DFT results

Within r2SCAN+rVV10, ZnMg₂S₂Br₂ (space group P3m1) is found to have a calculated ΔE (lowest direct gap − fundamental gap, free-standing 1L) of 0.12 eV, an isolated-layer ionization energy IE (work function if metallic) of 5.93 eV, a vacuum level offset ΔE_vac between the two sides of an isolated layer of 2.77 eV, a calculated band gap increase from bulk to freestanding monolayer of -0.47 eV and a total magnetic moment per area of an isolated single layer of 0 μB per nm².

Within r2SCAN, the Ta-Os compound Ta₂Os (space group I4/mmm) is found to have a total magnetic moment per atom of 0.00 μB per atom.

Within PBE, Zr₅Ta₂B₁₃ (zirconium tantalum boride) (space group P-6m2) is found to have an average volume per atom of 10.4 A^3/atom.

Within r2SCAN+rVV10, LiScTe₂ (lithium scandium telluride) (space group P-3m1) is found to have an average volume per atom of 25.5 A^3/atom.

CuRhO₅As (space group C2/c) was studied in r2SCAN, where its formation enthalpy equals -1.01 eV atom⁻¹.

D019 Fe3Ga (space group P63/mmc) was studied in r2SCAN, where its total magnetic moment per atom equals 1.84 μB per atom.

Rb₃GdI₆ (rubidium gadolinium iodide) (space group R3) was studied in PBE, where its total magnetic moment per atom equals 0.70 μB per atom.

Tb₂NH₃ (space group Pn-3m) was studied in PBE, where its compression modulus equals 101 GPa.

NbSiSe2Br6 (space group P1) was studied in r2SCAN+D4, where its mass density equals 4.06 g cm⁻³ and its energy relative to competing phases equals 35 meV per atom.

LiPt (space group P-6m2) was studied in PBE, where its shear modulus G equals 51 GPa and its elastic modulus (E) equals 134 GPa.

Within r2SCAN, danburite (CaSi₂B₂O₈) is found to have a mass density of 2.99 g cm⁻³, an energy relative to competing phases of -13 meV per atom and an E_coh of 6.57 eV atom⁻¹. In experiments on it, the density is 3 g/cm³ (danburite, single crystal).

MnFeCo2P4 (space group Pmc21) was studied in r2SCAN, where its largest site-resolved magnetic moment equals 1.75 μ_B, its magnetization equals 0.17 T, its absolute spin polarisation at the Fermi level equals 48 % and its E(lowest non-FM order) − E(FM) equals 29 meV per magnetic atom.